Computed values

| Formula | Symmetry | Theory | Theoretical band gap [eV] |
|---|---|---|---|
| ScZrS3 | P21/m | HSE06 hybrid DFT | 0.00 |
| Sc2Zr3Si4 | P21/c | r2SCAN meta-GGA | 0.00 |
| Y6Mg2C | C2/m | r2SCAN meta-GGA | 0.00 |
| C30H22N6 | P-1 | HSE06 hybrid DFT | 1.63 |
| GeVO4 | I41md | GW (G₀W₀@r2SCAN) | 1.71 |
| KPuCl6 | C2/m | HSE06 hybrid DFT | 1.80 |
| Sn3BrF5 | P21/c | HSE06 hybrid DFT | 3.96 |
| PbB12H12 | P31c | r2SCAN meta-GGA | 4.39 |